{"formula": "MgZr2Au3", "case": "(101) film, about 12 Å thick ({301} on the underlying tetragonal axes), with Cu for the outermost Au", "xc": "PBEsol", "mean distance to the nearest neighbour [Å]": 2.802, "height between the outermost atoms [Å]": 10.44, "distance from a replaced site to the nearest atom of the rest of the film [Å]": 2.680}
{"formula": "hexagonal Co4PtNi", "sg": "P6/mmm", "xc": "PBEsol", "energy of formation [eV/atom]": 0.03}
{"formula": "orthorhombic Pb5Se4Te", "sg": "Immm", "case": "(001) surface plane, 10.9 Å thick layer", "xc": "PBEsol", "work function [eV]": 4.55}
{"formula": "orthorhombic CsKZnSn", "sg": "Ama2", "case": "(010) surface plane, 12.3 Å thick layer", "xc": "PBEsol", "remark": "doubtful", "work function [eV]": 2.24}
{"formula": "tetragonal Hf2Si (dihafnium silicide)", "sg": "I4/mcm", "case": "(100) surface plane, 13.0 Å thick layer", "xc": "LDA", "remark": "doubtful: it includes the strain energy of another functional's geometry", "surface energy [J/m2]": 2.87}
{"formula": "trigonal Y2Rh3PdIn2", "sg": "P3m1", "case": "neutral Pd on the Y site (Pd_{Y}) (next to 6 In, 1 Pd and 7 Rh), 32-atom host supercell, chemical potentials taken from the elemental phases", "xc": "PET-MAD-S 1.6 (machine-learned potential)", "defect formation energy [eV]": 2.58}
{"formula": "cubic Co7Cu", "sg": "Fm-3m", "xc": "r2SCAN", "lattice constant a [Å]": 7.038}
{"formula": "Ca2CoPt3Si4", "sg": "P-4m2", "case": "neutral Co-on-Si antisite (site 2 of 3), 30-atom cell, from the pure elements", "xc": "PBEsol", "defect formation energy [eV]": 1.55}
{"formula": "hP16-WB3", "sg": "P63/mmc", "case": "neutral W vacancy (site 1 of 2), 48-atom cell", "xc": "HSE03", "density of states within about 0.4 eV of the Fermi level [states/eV per atom]": 0.229}
{"formula": "tetragonal Co2Zn2Ga", "sg": "P4/mbm", "xc": "PBEsol", "lattice constant a [Å]": 5.882, "lattice constant c [Å]": 3.696, "density [g/cm³]": 8.269, "mean distance to the nearest neighbour [Å]": 2.367, "shortest distance between two atoms [Å]": 2.271}
{"formula": "tetragonal BaMg2AgZn", "sg": "I4mm", "case": "(100) surface plane, 6.8 Å thick layer", "xc": "MS0", "remark": "doubtful: it includes the strain energy of another functional's geometry", "surface energy [J/m2]": 0.68}
{"formula": "cubic VCrFeSi", "sg": "F-43m", "xc": "PBEsol+DMFT", "computed band gap [eV]": 0.00}
{"formula": "trigonal HfNi2As2", "sg": "P-3m1", "xc": "MS1", "remark": "doubtful: it includes the strain energy of another functional's geometry", "energy of formation [eV/atom]": -0.59}
{"formula": "monoclinic Hf2Ti3Si4", "sg": "P2_1/c", "case": "Al-for-Si substitution (Al_{Si}) (next to 3 Hf, 1 Si and 5 Ti), 12.5% Al-doped", "xc": "r2SCAN+SOC", "density of states within about 0.4 eV of the Fermi level [states/eV per atom]": 0.616}
{"formula": "CdZnIn4O8", "sg": "R3m", "xc": "LDA", "computed widest gap near the Fermi level [eV]": 0.382, "computed gap between filled and empty levels [eV]": 0.382}
{"formula": "tetragonal Hf8Sn", "sg": "I4/mmm", "case": "(100) surface plane, 4.7 Å thick layer", "xc": "PET-OMAD-S (machine-learned potential)", "surface energy [J/m2]": 2.00}